- the gas-phase dissociation Se(CF3)2 → Se(CF3) + CF3: CCSD(T)//ωB97X-D3(BJ) (remark: not checked against measurements) bond dissociation energy at 0 K 2.70 eV
- the gas-phase dissociation InMe(Me-amd) → InMe + Me-amd, Me-amd: N,N'-dimethylacetamidinato: CCSD(T)//ωB97X-D3(BJ) (remark: not checked against measurements) bond dissociation energy at 0 K 1.98 eV
- the gas-phase dissociation Co(CO)2(NO)(NMe3) → Co(CO)2(NO) + NMe3: B2GP-PLYP-D3(BJ)//ωB97X-D3(BJ) (remark: not checked against measurements) bond dissociation energy at 0 K 1.25 eV
- the gas-phase dissociation SiMe3(StBu) → SiMe2(StBu) + CH3: CCSD(T)//ωB97X-D3(BJ) (remark: not checked against measurements) bond dissociation energy at 0 K 3.82 eV
- gas-phase dissociation AsH(NEtMe)2 → AsH(NEtMe) + NEtMe: PBE0-D3(BJ)//ωB97X-D3(BJ) (remark: not checked against measurements) bond dissociation energy at 0 K 2.15 eV
- gas-phase dissociation IrCp(CO)(thf) → IrCp(CO) + THF, thf: tetrahydrofuran: B2GP-PLYP-D3(BJ)//ωB97X-D3(BJ) (remark: not checked against measurements; a ground state's spin is unsure) bond dissociation energy at 0 K 1.39 eV
- the gas-phase dissociation SeMePh → SeMe + Ph: r²SCAN-D4//ωB97X-D3(BJ) (remark: not checked against measurements) bond dissociation energy at 0 K 2.98 eV
- the gas-phase dissociation SnCl2(OMe2) → SnCl2 + Me2O: CCSD(T)//ωB97X-D3(BJ) (remark: not checked against measurements) bond dissociation energy at 0 K 0.78 eV
- gas-phase dissociation Ru(CO)2(tBu-dad) → Ru(CO)(tBu-dad) + CO, tBu-dad: 1,4-di-tert-butyl-1,4-diazabutadiene: B2GP-PLYP-D3(BJ)//ωB97X-D3(BJ) (remark: not checked against measurements; a ground state's spin is unsure) bond dissociation energy at 0 K 1.65 eV
- the gas-phase dissociation ZrPh(OMe)3 → Zr(OMe)3 + Ph: r²SCAN-D4//ωB97X-D3(BJ) (remark: not checked against measurements) bond dissociation energy at 0 K 3.24 eV
- gas-phase PtCl2(CO)2 fragmentation yielding PtCl2(CO) and CO: CCSD(T)//ωB97X-D3(BJ) (remark: not checked against measurements) bond dissociation energy at 0 K 1.77 eV
- gas-phase dissociation ScCp2(SH) → ScCp(SH) + Cp: PBE0-D3(BJ)//ωB97X-D3(BJ) (remark: not checked against measurements) bond dissociation energy at 0 K 4.27 eV
- the gas-phase dissociation Ti(tBu)(OMe)3 → Ti(OMe)3 + tBu: ωB97M-V//ωB97X-D3(BJ) (remark: not checked against measurements) bond dissociation energy at 0 K 1.97 eV
- gas-phase Mn(CF3)(CO)4 fragmentation yielding Mn(CF3)(CO)3 and CO: r²SCAN-D4//ωB97X-D3(BJ) (remark: not checked against measurements) bond dissociation energy at 0 K 1.65 eV
- gas-phase dissociation ScCp2Br → ScCpBr + Cp: PBE0-D3(BJ)//ωB97X-D3(BJ) (remark: not checked against measurements) bond dissociation energy at 0 K 4.07 eV
- gas-phase dissociation ScEt2(OH) → ScEt(OH) + C2H5: r²SCAN-D4//ωB97X-D3(BJ) (remark: not checked against measurements) bond dissociation energy at 0 K 2.63 eV